Task: estimate the PBEsol result for N substituting for O (site 2 of 3) in θ-Al2O3 (space group C2/m) (16.7% N).
Answer: cell length a 12.13 Å, cell length b 2.961 Å, cell length c 5.567 Å, average bond length at the dopant site (3 nearest neighbors) 1.851 Å and relative change in volume per atom 2.835 %

Task: estimate the PBEsol result for RuNiGe<sub>2</sub> (space group Pmn2<sub>1</sub>, orthorhombic).
Answer: cell length a 3.137 Å, cell length b 5.593 Å, cell length c 6.328 Å, theoretical density 9.125 g/cm3, mean NN distance 2.398 Å and minimum interatomic distance 2.383 Å

Task: estimate the PBEsol result for Ta3NiSi4 (space group Pm).
Answer: cell length a 4.892 Å, cell length b 3.741 Å, cell length c 6.387 Å and conventional unit cell angle β 100.2 degrees

Task: estimate the r2SCAN result for ScGa4Al3N8 (space group Pm).
Answer: cell length a 5.526 Å, cell length b 3.193 Å and cell length c 10.34 Å

Q: What does PBEsol give for W-site Bi in NbW<sub>2</sub>CN<sub>2</sub> (space group P-6m2, hexagonal) (-2.4% biaxial strain in the (0001) plane (indexed on the ordered cell), 1 in 8)?
A: The cell length a is 2.829 Å, the cell length c is 8.807 Å, the average bond length at the dopant site (6 nearest neighbors) is 2.349 Å and the relative change in volume per atom is 2.200 %.

Task: estimate the r2SCAN result for In<sub>2</sub>GaN<sub>3</sub> (space group P3m1, trigonal).
Answer: cell length a 3.420 Å and cell length c 8.429 Å

Q: What does PBEsol give for anti-PbCl2-type Cs<sub>2</sub>Se?
A: The cell length a is 8.800 Å, the cell length b is 5.447 Å and the cell length c is 10.69 Å.

Task: estimate the r2SCAN result for W-site Sc (site 1 of 3) in WSiC<sub>2</sub> (space group P3m1, trigonal) (Sc doping level: 8.33%).
Answer: cell length a 3.116 Å, cell length c 16.62 Å, average bond length at the dopant site (4 nearest neighbors) 2.153 Å and relative change in volume per atom 0.990 %

Q: What does r2SCAN give for Sn substituting for W in VWN2 (space group Pmm2) (25% Sn)?
A: The cell length a is 2.804 Å, the cell length b is 2.842 Å, the cell length c is 4.890 Å, the average bond length at the dopant site (6 nearest neighbors) is 2.268 Å and the relative change in volume per atom is 3.267 %.

Task: estimate the r2SCAN result for Ti substituting for In (site 1 of 4) in In6N5As (space group R3) (16.7% Ti).
Answer: cell length a 6.383 Å, cell length c 17.30 Å, average bond length at the dopant site (4 nearest neighbors) 1.969 Å and relative change in volume per atom -2.147 %

Task: estimate the PBEsol result for O-site F (next to 1 Si and 2 Ti) in TiSiO<sub>4</sub> (space group Cmmm, orthorhombic) (F doping level: 25%).
Answer: cell length a 6.864 Å, cell length b 6.301 Å, cell length c 2.659 Å and average bond length at the dopant site (3 nearest neighbors) 2.096 Å

Task: estimate the r2SCAN result for Sc<sub>2</sub>Au<sub>2</sub>SnGe (space group P-4m2, tetragonal).
Answer: cell length a 4.491 Å and cell length c 6.358 Å